First-principles data

## MgAl2O4 spinel, Cr replacing Mg (Cr_Mg)
DD-RSH-CAM results
r_min(Cr–O), charge state q = +4: 1.60 Å
magnitude of the Cr displacement from its lattice site for defect charge +4: 0.02 Å
r_min(Cr–O), charge state q = +3: 1.68 Å
magnitude of the Cr displacement from its lattice site for defect charge +3: 0.01 Å
r_min(Cr–O), charge state q = +2: 1.77 Å
magnitude of the Cr displacement from its lattice site for defect charge +2: 0.00 Å

## anatase (TiO2), Cr in an interstitial position (Cr_i)
HSE06 results
remark: this charge state isn't settled
r_min(Cr–O), charge state q = +6: 1.62 Å
r_min(Cr–O), charge state q = +5: 1.62 Å
r_min(Cr–O), charge state q = +4: 1.73 Å
r_min(Cr–O), charge state q = +3: 1.91 Å
r_min(Cr–O), charge state q = +2: 1.94 Å

## α-quartz SiO2, Cr in an interstitial position (Cr_i)
DD-RSH-CAM results
r_min(Cr–O), charge state q = -2: 1.98 Å
r_min(Cr–O), charge state q = -4: 1.95 Å

## HfO2 in P42/nmc, interstitial Cr
r2SCAN results
remark: this charge state isn't settled
r_min(Cr–O), charge state q = +6: 1.75 Å
r_min(Cr–O), charge state q = +5: 1.79 Å
r_min(Cr–O), charge state q = +4: 1.80 Å
r_min(Cr–O), charge state q = +3: 1.93 Å
r_min(Cr–O), charge state q = +1: 2.02 Å
r_min(Cr–O), charge state q = 0: 2.03 Å

## B-Nb2O5 in No. 15, Cr replacing Nb (Cr_Nb)
DD-RSH-CAM results
r_min(Cr–O), charge state q = +1: 1.54 Å
magnitude of the Cr displacement from its lattice site for defect charge +1: 0.09 Å
r_min(Cr–O), charge state q = 0: 1.71 Å
magnitude of the Cr displacement from its lattice site for defect charge 0: 0.23 Å
r_min(Cr–O), charge state q = -1: 1.87 Å
magnitude of the Cr displacement from its lattice site for defect charge -1: 0.21 Å

## rutile SnO2 in P42/mnm, Cr on Sn's site
HSE06 results
remark: this charge state isn't settled
r_min(Cr–O), charge state q = +2: 1.68 Å
magnitude of the Cr displacement from its lattice site for defect charge +2: 0.27 Å
r_min(Cr–O), charge state q = +1: 1.89 Å
magnitude of the Cr displacement from its lattice site for defect charge +1: 0.00 Å

## ZnInGaO4 in R3m, interstitial Cr
r2SCAN results
remark: the guest may have taken a host atom's site
r_min(Cr–O), charge state q = +5: 1.65 Å
r_min(Cr–O), charge state q = +4: 1.77 Å

## HfZrO4 in Cmmm, Cr on Hf's site
DD-RSH-CAM results
r_min(Cr–O), charge state q = +2: 1.96 Å
magnitude of the Cr displacement from its lattice site for defect charge +2: 0.10 Å
r_min(Cr–O), charge state q = -1: 2.04 Å
magnitude of the Cr displacement from its lattice site for defect charge -1: 0.00 Å
r_min(Cr–O), charge state q = -2: 2.13 Å
magnitude of the Cr displacement from its lattice site for defect charge -2: 0.00 Å

## cubic perovskite SrTiO3, Cr replacing Ti (Cr_Ti)
HSE06 results
r_min(Cr–O), charge state q = -1: 1.98 Å
magnitude of the Cr displacement from its lattice site for defect charge -1: 0.00 Å

## bixbyite In2O3 in Ia-3, Cr on In's site, on the 24d site with 6 O neighbours at a mean 2.19 Å
DD-RSH-CAM results
remark: this charge state isn't settled
r_min(Cr–O), charge state q = +2: 1.83 Å
magnitude of the Cr displacement from its lattice site for defect charge +2: 0.19 Å
r_min(Cr–O), charge state q = +1: 1.90 Å
magnitude of the Cr displacement from its lattice site for defect charge +1: 0.02 Å
r_min(Cr–O), charge state q = 0: 2.03 Å
magnitude of the Cr displacement from its lattice site for defect charge 0: 0.04 Å

## tetragonal BaTiO3 in P4mm, Cr on Ba's site
HSE06 results
remark: the perfect host is probably unstable at 0 K
r_min(Cr–O), charge state q = 0: 2.01 Å
magnitude of the Cr displacement from its lattice site for defect charge 0: 1.26 Å